First-principles data

Y₃O in R-3c, rhombohedral, F_O defect, 1/8 substitution
functional: DFT-PBEsol
substitution energy: 0.93 eV